{"formula": "gas-phase dissociation BMe3(thf) → BMe2(thf) + CH3", "case": "thf: tetrahydrofuran", "xc": "CCSD(T)//ωB97X-D3(BJ)", "remark": "not checked against measurements", "bond dissociation energy at 0 K [eV]": 4.23}
{"formula": "the gas-phase dissociation W(CO)4(py) → W(CO)3(py) + CO", "case": "py: pyridine", "xc": "ωB97M-V//ωB97X-D3(BJ)", "remark": "not checked against measurements", "bond dissociation energy at 0 K [eV]": 1.74}
{"formula": "gas-phase dissociation CoCp(PMe3) → CoCp + PMe3", "xc": "PBE0-D3(BJ)//ωB97X-D3(BJ)", "remark": "not checked against measurements", "bond dissociation energy at 0 K [eV]": 2.02}
{"formula": "gas-phase dissociation Zr(NHMe)(NMe2)3 → Zr(NMe2)3 + NHMe", "xc": "B2GP-PLYP-D3(BJ)//ωB97X-D3(BJ)", "remark": "not checked against measurements", "bond dissociation energy at 0 K [eV]": 4.04}
{"formula": "gas-phase dissociation MgCp(NHtBu) → Mg(NHtBu) + Cp", "xc": "B2GP-PLYP-D3(BJ)//ωB97X-D3(BJ)", "remark": "not checked against measurements", "bond dissociation energy at 0 K [eV]": 3.60}
{"formula": "the gas-phase dissociation Hf(OMe)4(py) → Hf(OMe)3(py) + OCH3", "case": "py: pyridine", "xc": "r²SCAN-D4//ωB97X-D3(BJ)", "remark": "not checked against measurements", "bond dissociation energy at 0 K [eV]": 4.03}
{"formula": "the gas-phase dissociation Hf(OMe)4(PMe3) → Hf(OMe)3(PMe3) + OCH3", "xc": "PBE0-D3(BJ)//ωB97X-D3(BJ)", "remark": "not checked against measurements", "bond dissociation energy at 0 K [eV]": 4.77}
{"formula": "gas-phase dissociation Ni(vtms)(CO)3 → Ni(vtms)(CO)2 + CO", "case": "vtms: vinyltrimethylsilane", "xc": "ωB97M-V//ωB97X-D3(BJ)", "remark": "not checked against measurements", "bond dissociation energy at 0 K [eV]": 0.55}
{"formula": "gas-phase dissociation Cr(CO)4(NMe3) → Cr(CO)3(NMe3) + CO", "xc": "r²SCAN-D4//ωB97X-D3(BJ)", "remark": "not checked against measurements", "bond dissociation energy at 0 K [eV]": 1.64}
{"formula": "gas-phase dissociation Cu(nacnac)(CNMe) → Cu(nacnac) + CNMe", "case": "CNMe: methyl isocyanide, nacnac: N,N'-dimethyl-2,4-pentanediiminato", "xc": "r²SCAN-D4//ωB97X-D3(BJ)", "remark": "not checked against measurements", "bond dissociation energy at 0 K [eV]": 1.85}
{"formula": "gas-phase dissociation MnCp(CO)(PH3) → Mn(CO)(PH3) + Cp", "xc": "ωB97M-V//ωB97X-D3(BJ)", "remark": "not checked against measurements; a ground state's spin is unsure", "bond dissociation energy at 0 K [eV]": 3.85}
{"formula": "gas-phase dissociation SnMe3(NiPr2) → SnMe3 + NiPr2", "xc": "B2GP-PLYP-D3(BJ)//ωB97X-D3(BJ)", "remark": "not checked against measurements", "bond dissociation energy at 0 K [eV]": 2.72}
{"formula": "gas-phase reaction LaCl3(C5H5N) → LaCl3 + C5H5N", "case": "py: pyridine", "xc": "r²SCAN-D4//ωB97X-D3(BJ)", "remark": "not checked against measurements", "bond dissociation energy at 0 K [eV]": 1.34}
{"formula": "gas-phase dissociation Nb(O)H(OiPr)2 → Nb(O)H(OiPr) + OiPr", "xc": "PBE0-D3(BJ)//ωB97X-D3(BJ)", "remark": "not checked against measurements", "bond dissociation energy at 0 K [eV]": 4.82}
{"formula": "gas-phase dissociation YCl3(thf) → YCl2(thf) + Cl", "case": "thf: tetrahydrofuran", "xc": "r²SCAN-D4//ωB97X-D3(BJ)", "remark": "not checked against measurements", "bond dissociation energy at 0 K [eV]": 5.63}
{"formula": "gas-phase dissociation BMe3(thf) → BMe3 + THF", "case": "thf: tetrahydrofuran", "xc": "r²SCAN-D4//ωB97X-D3(BJ)", "remark": "not checked against measurements", "bond dissociation energy at 0 K [eV]": 0.26}